DFT results

crystal	symmetry	case	functional	lattice constant a [Å]	density [g/cm³]	mean distance to the nearest neighbour [Å]	lab value
spinel CdCr2S4	Fd-3m	spins ferromagnetic	PBEsol	10.15	4.380	2.400	CdCr2S4 (spinel, Fd-3m): density = 4.23 g/cm³ (experimental density); CdCr2S4 (spinel, Fd-3m): a = 10.21 Å